Calculated properties

RPBE on r²SCAN+rVV10 geometries predicts that a short-circuited Mo(110)/Hf₀.₅Zr₀.₅O₂(001)/Mo(110) capacitor with a polar Pca2_1 film (8 cation planes thick, ordered alloy, bcc Mo strained to fit the film, abrupt single-domain model, polarization counted from cubic fluorite, with Nb in place of the metal of the electrode's first plane at its top interface, polarized away from the top interface) (remark: not checked against measurements) has a top-interface electron Schottky barrier shift with respect to the unmodified interface of -0.49 eV.
PBEsol on r²SCAN+rVV10 geometries predicts that a short-circuited Ru(0001)/Hf₀.₅Zr₀.₅O₂(111)/Ru(0001) capacitor with a polar Pca2_1 film (6 cation planes thick, ordered alloy, hcp Ru strained to fit the film, abrupt single-domain model, polarization counted from cubic fluorite, with W in place of the metal of the electrode's first plane at its top interface, polarized toward the top interface) (remark: not checked against measurements; the film became distorted at an interface) has a top-interface electron Schottky barrier shift with respect to the unmodified interface of -0.68 eV.
RPBE on r²SCAN+rVV10 geometries predicts that a shorted capacitor of wurtzite Al0.67Sc0.33N (0001) between Mo(110) electrodes (8 cation planes thick, ordered alloy with zigzag chains of the rarer cation, bcc Mo strained to fit the film, abrupt single-domain model, with Ta in place of the metal of the electrode's first plane at its top interface, polarized away from the top interface) (remark: not checked against measurements) has a top-interface electron Schottky barrier shift with respect to the unmodified interface of -0.27 eV.